Simulation summary

We ran SevenNet-l3i5 (machine-learned potential) on ordered LiIn0.5Ga0.5SeTe (No. 5) and found that its minimum optical phonon frequency ω_min at the Γ point (imaginary modes negative) is 53.37 cm⁻¹.
We ran r2SCAN on Zr5Zn2Al (No. 139) and found that its density is 6.471 g/cm^3, its mean nearest-neighbour (NN) spacing is 2.958 Å, its lattice parameter a is 4.391 Å, its unit-cell parameter c is 16.34 Å and its mean Zr-site bond distance (CN = 12) is 3.046 Å.
When CuSn3O4 (P4mm) is calculated with r2SCAN+rVV10, the cell volume per atom is 16.2 Å3/atom.
We ran SevenNet-0 (machine-learned potential) on CrAl5 (No. 189) and found that its minimum optical phonon frequency ω_min at the Γ point (imaginary modes negative) is 111.0 cm⁻¹.
We ran r2SCAN on CsCl-type CoSi (spins alternating (110) planes) and found that its magnetization M is 0.00 μB per atom.
When V5Ga4 (I4/mmm) is calculated with r2SCAN, the ΔEf is -0.19 eV/atom.
We ran MACE-MPA-0 (machine-learned potential) on ordered Cs0.5Na0.5CdP (No. 99) and found that its cell volume per atom is 28.9 Å3/atom.
When TiCo2NiSi5 (P3m1) (+1.6% uniaxial strain along [11-20]) is calculated with MACE-MPA-0 (machine-learned potential), the cell volume per atom is 13.7 Å3/atom.
When BaSrRhSn (R3m) is calculated with LDA (remark: doubtful: it includes the strain energy of another functional's geometry), the ΔEf is -0.40 eV/atom.
We ran r2SCAN on CsAsO2 (No. 152) and found that its mh* (harmonic average over directions) is 0.782 m₀.
We ran r2SCAN+D3(BJ) on ZrP2O6H2 (No. 164) and found that its effective mass of electrons is 1.05 m₀.
When C18H16S2 (No. 14) is calculated with optB88-vdW (remark: doubtful), the mh* (harmonic average over directions) is 2.910 m₀.
We ran PBEsol on Fe2Pd3Au (No. 123) (spins alternating (100) planes) and found that its cell volume per atom is 14.1 Å3/atom.
We ran HSE06 on Mg3Y3ZnSi2 (No. 189) (remark: doubtful: it includes the strain energy of another functional's geometry) and found that its ΔEf is -0.57 eV/atom.
We ran r2SCAN+D3(BJ) on VSi2 (No. 139) and found that its N(E) within ~0.2 eV of EF is 0.371 states/eV per atom and its mean magnitude of the group velocity on the Fermi surface is 5.463 10⁵ m/s.
When Ru4IrCoSi2 (P-4m2) is calculated with v2-sregTM, the computed band gap Eg is 0.00 eV.
When TiIr (No. 123) is calculated with TPSS, the computed band gap Eg is 0.00 eV. When TiIr (phase not stated) is measured, the band gap is 0 eV (a metal, no gap).
When GaSF (No. 156) is calculated with HSE06+D3, the computed band gap Eg is 4.58 eV.
When ordered Mg0.5Hg0.5GeP2 (No. 82) is calculated with PBEsol, the minimum optical phonon frequency ω_min at the Γ point (imaginary modes negative) is 56.59 cm⁻¹.
When Ta4OsFe3 (No. 123) is calculated with PBEsol (remark: without LO-TO splitting), the highest Γ-point phonon frequency is 213 cm⁻¹.
When Fr3CsBrCl3 (No. 38) is calculated with HSE06, the cell volume per atom is 47.1 Å3/atom.
We ran HSE06 on Ca2LaGaCu2Se6 (Pm) and found that its mean Ga-site bond distance (CN = 6) is 2.685 Å.
When ordered ZrS0.5Se1.25Te0.25 (No. 156) (-1% biaxial strain in the (0001) plane) is calculated with r2SCAN+D3(BJ), the N(E) within ~0.4 eV of EF is 0.183 states/eV per atom, the E(ε) − E(0) is 2.212 meV/atom and the average in-plane stress (tensile positive) is -1.302 GPa.
When CaPdGa2Ge (No. 107) is calculated with SevenNet-0 (machine-learned potential), the G_VRH is 6.99 GPa, the Young's modulus (Voigt–Reuss–Hill average) is 20.24 GPa, the second-order elastic constant C11 is 64.51 GPa, the second-order elastic constant C12 is 55.44 GPa, the second-order elastic constant C13 is 67.91 GPa and the second-order elastic constant C33 is 111.2 GPa.